| Compound | Symmetry | Theory | Remark | Alloy formation enthalpy from the P6/mmm parent compounds WO₃ and MoO₃ [meV per atom] |
|---|---|---|---|---|
| W₂MoO₉ | Cmmm | PET-OMat-S (machine-learned potential) | doubtful: the cell and its end members may not have kept one structure | 2.951 |